DFT results

formula & system & method & remark & O K-edge XANES peak height (absolute cross section, peak 1 of 3) [Mb] & absolute height of the 2nd of 3 peaks in the oxygen K-edge absorption spectrum [Mb] & σ$_{peak}$ (O K-edge XAS, peak 3 of 3) [Mb] \\
\hline
amorphous gallium zinc oxide with an atomic Ga:Zn ratio of 1:5 & O atom (neighbours Zn at 1.92 Å (which has 3 O), Zn at 1.95 Å (4 O), Zn at 2.01 Å (4 O), Zn at 2.20 Å (4 O)), non-defective cell, melt-quench realization 2, spectrum broadened by 1 eV, photon energies calibrated using the experimental ZnO peak & r²SCAN with half a core hole & not checked against measurements; a learned potential made the glass & 1.09 & 1.15 & 0.59 \\